compound  space group  functional  result
CsPuO4  P2_1/c  r2SCAN+U  mean Bader basin volume V_Bader of Cs 33.8 Å3; mean Bader basin volume V_Bader of Pu 13.7 Å3; mean Bader basin volume V_Bader of O 15.8 Å3
HfRh6Al5  Cmmm  DFT-r2SCAN  shear modulus of elasticity 78.2 GPa; elastic modulus (E) 209 GPa; Poisson's coefficient ν 0.33; ρ 9.23 g/cc; K 208 GPa; universal elastic anisotropy (AU) 2.1
Eu5Cd2Sb5O  Cmcm  r2SCAN+rVV10  Eu–O nearest-neighbor distance 2.29 angstrom; Cd–Sb nearest-neighbor distance 2.81 angstrom; Sb–Sb nearest-neighbor distance 2.86 angstrom; Eu–Sb nearest-neighbor distance 3.19 angstrom
MgAg2Zn2  P4/mbm  DFT-r2SCAN  imaginary dielectric function ε2 (interband only) at 3 eV 8.3; imaginary dielectric function ε2 (interband only) at 5 eV 1.4
TaNbSe4  P-6m2  r2SCAN+rVV10  magnetic moment at the Ta site 0.40 Bohr magnetons; magnetic moment at the Nb site 0.54 Bohr magnetons
FrCuAlF6  Imma  DFT-r2SCAN  absolute local spin moment on Cu including SOC 0.78 Bohr magnetons
ScMnIn5  P4/mmm  DFT-r2SCAN  ⟨q_Bader⟩(Sc) 1.40 e; ⟨q_Bader⟩(Mn) 0.26 e; ⟨q_Bader⟩(In) -0.33 e
Na2MnScTe4  P2/m  r2SCAN+rVV10  bandgap calculated with spin–orbit coupling (SOC) 0.00 eV
MgVPd4  P4/mmm  DFT-r2SCAN  Vzz at the Mg nucleus -0.70 ×10²¹ V/m²; magnesium electric field gradient (EFG) asymmetry parameter 0.01; Mg quadrupolar coupling constant CQ (absolute value) 3.37 MHz; highest Mg NQR frequency 1.01 MHz; Vzz at the V nucleus 2.82 ×10²¹ V/m²; vanadium electric field gradient (EFG) asymmetry parameter 0.55
Sr2CuZn5  Cmcm  DFT-r2SCAN  ε1 at 633 nm -13; dielectric loss factor ε″ at 633 nm wavelength 14
MoCoP  P-62m  DFT-r2SCAN  Co–P nearest-neighbor distance 2.18 angstrom; Mo–P nearest-neighbor distance 2.36 angstrom
Fe2PdPt6  C2/m  DFT-r2SCAN  mean Bader basin volume V_Bader of Fe 9.8 Å3; mean Bader basin volume V_Bader of Pd 14.3 Å3; mean Bader basin volume V_Bader of Pt 16.4 Å3
RhPtSb  F-43m  DFT-r2SCAN  plasma frequency ωp 5.16 eV; root-mean-square Fermi velocity 4.52 ×10⁵ m/s; product of resistivity and mean free path 11.4 ×10⁻¹⁶ Ω m²
Ca2Ni3PdGe4  P-4m2  DFT-r2SCAN  imaginary dielectric function ε2 (interband only) at 3 eV 6.6; imaginary dielectric function ε2 (interband only) at 5 eV 7.6
NaAl(SO4)2  C2/m  DFT-r2SCAN  band gap pressure coefficient 110 meV/GPa; calculated ∂Eg/∂(ln V) -4.13 eV; calculated dE_g^dir/d ln V -4.86 eV; K 37.6 GPa
LiNb3Rh4Bi4  I-42m  r2SCAN shifted to the HSE06 gap  ordinary refractive index at 589 nm 6.66; nc(589 nm) 6.25
Y2BrCl2  C2/m  r2SCAN+rVV10  ⟨q_Bader⟩(Br) -0.75 e; ⟨q_Bader⟩(Cl) -0.81 e
C14H12N2O4  P-1  r2SCAN+rVV10  mean Bader basin volume V_Bader of C 8.8 Å3; mean Bader basin volume V_Bader of H 5.5 Å3; mean Bader basin volume V_Bader of O 16.9 Å3; mean Bader basin volume V_Bader of N 15.1 Å3
AuAs  P4_2/mmc  DFT-r2SCAN  Au–As nearest-neighbor distance 2.51 angstrom
Mn3Co4Ge  I4/mmm  DFT-r2SCAN  number of electrons in occupied 4p states per Ge atom 3.3; occupied Ge 4p band center relative to the Fermi level -4.43 eV
Ag2NiBr6  P2_1/c  r2SCAN+U+rVV10  mean Bader basin volume V_Bader of Ag 17.7 Å3; mean Bader basin volume V_Bader of Ni 11.3 Å3; mean Bader basin volume V_Bader of Br 31.3 Å3
CsBaAs3  C2/m  r2SCAN+rVV10  Vzz at the Cs nucleus -5.63 ×10²¹ V/m²; cesium electric field gradient (EFG) asymmetry parameter 0.89; Cs quadrupolar coupling constant CQ (absolute value) 0.467 MHz; highest Cs NQR frequency 0.092 MHz; Vzz at the Ba nucleus 6.15 ×10²¹ V/m²; barium electric field gradient (EFG) asymmetry parameter 0.31
Mn3Si  Pmmn  DFT-r2SCAN  bulk modulus B 113 GPa
Mg2Pd9Sn  P4/mmm  DFT-r2SCAN  density of states at the Fermi level 0.88 per eV per atom